Computed values

[r2SCAN] luzonite Ga3AlAs4 (P-43m, no. 215), P_Ga defect, ordered alloy: N_unpaired (q = +2) = 0.0, N_unpaired (q = +1) = 1, N_unpaired (q = 0) = 0.0, N_unpaired (q = -1) = 1, P site-projected magnetic moment inside the PAW augmentation sphere, defect charge +1 = 0.10 μB, P site-projected magnetic moment inside the PAW augmentation sphere, defect charge -1 = 0.17 μB
[HSE06] m-ZrO2, Sr_Zr-V_O pair, charge -1, spin 1/2, on the O site with 3 Zr at a mean 2.09 Å, about C1 symmetry, nucleus: O with 4 Zr at 2.10 to 2.28 Å, 5.54 Å from the atom with the most spin: principal component of A(¹⁷O) with the smallest absolute value = -6.40 MHz, ¹⁷O A-tensor eigenvalue of intermediate magnitude = -6.50 MHz, principal component of A(¹⁷O) with the largest absolute value = -10.9 MHz, A_iso^core(¹⁷O) = 0.90 MHz